DFT results

PBEsol, with the gap widened to HSE06's predicts that Be1 Te4 Zn3 in I-42m, tetragonal (carriers: both) has an electronic permittivity with the gap widened to HSE06's of 7.2 and a static permittivity with the gap widened to HSE06's of 9.6. PBEsol, with the gap widened to HSE06's predicts that defect chalcopyrite mercury gallium sulfide in I-4, tetragonal has an electronic permittivity with the gap widened to HSE06's of 5.8 and a static permittivity with the gap widened to HSE06's of 10.9. PBEsol, with the gap widened to HSE06's gives Na1 O6 Rb1 Ta2 in P4/mmm, tetragonal an electronic permittivity with the gap widened to HSE06's of 4.6 and a static permittivity with the gap widened to HSE06's of 357.9. PBEsol, with the gap widened to HSE06's gives GaAlN2 in P3m1 an electronic permittivity with the gap widened to HSE06's of 4.6 and a static permittivity with the gap widened to HSE06's of 8.8. PBEsol, with the gap widened to HSE06's gives Er1 S2 Tl1 in R-3m, rhombohedral (remark: 4f levels left out) an electronic permittivity with the gap widened to HSE06's of 6.7 and a static permittivity with the gap widened to HSE06's of 29.5. PBEsol, with the gap widened to HSE06's gives Cd2 S1 Te1 in I-42d, tetragonal an electronic permittivity with the gap widened to HSE06's of 6.4 and a static permittivity with the gap widened to HSE06's of 10.1. PBEsol, with the gap widened to HSE06's predicts that Cu2InAlS4 in I-4 has an electronic permittivity with the gap widened to HSE06's of 6.5 and a static permittivity with the gap widened to HSE06's of 8.9. PBEsol, with the gap widened to HSE06's gives WS2 in R3m an electronic permittivity with the gap widened to HSE06's of 11.0 and a static permittivity with the gap widened to HSE06's of 11.0. PBEsol, with the gap widened to HSE06's predicts that defect chalcopyrite cadmium selenogallate in I-4, tetragonal has an electronic permittivity with the gap widened to HSE06's of 6.4 and a static permittivity with the gap widened to HSE06's of 9.7. PBEsol, with the gap widened to HSE06's gives Cd3 In2 S6 in R3, rhombohedral an electronic permittivity with the gap widened to HSE06's of 5.2 and a static permittivity with the gap widened to HSE06's of 8.9. PBEsol, with the gap widened to HSE06's gives B1 Cs1 P2 Rb2 in C2/c, monoclinic an electronic permittivity with the gap widened to HSE06's of 4.1 and a static permittivity with the gap widened to HSE06's of 9.4. PBEsol, with the gap widened to HSE06's gives Ba1 Br4 Ca1 in P2/c, monoclinic an electronic permittivity with the gap widened to HSE06's of 3.0 and a static permittivity with the gap widened to HSE06's of 7.5. PBEsol, with the gap widened to HSE06's predicts that Ca2 Ge1 S2 Se2 in Ama2, orthorhombic has an electronic permittivity with the gap widened to HSE06's of 5.6 and a static permittivity with the gap widened to HSE06's of 13.6. PBEsol, with the gap widened to HSE06's gives chalcopyrite copper aluminum selenide (carriers: holes) an electronic permittivity with the gap widened to HSE06's of 6.5 and a static permittivity with the gap widened to HSE06's of 8.4. PBEsol, with the gap widened to HSE06's predicts that Ag1 In1 Mg2 Te4 in I-42m, tetragonal has an electronic permittivity with the gap widened to HSE06's of 6.8 and a static permittivity with the gap widened to HSE06's of 9.2. PBEsol, with the gap widened to HSE06's gives B1 P1 Si2 in I-42d, tetragonal an electronic permittivity with the gap widened to HSE06's of 10.1 and a static permittivity with the gap widened to HSE06's of 11.7.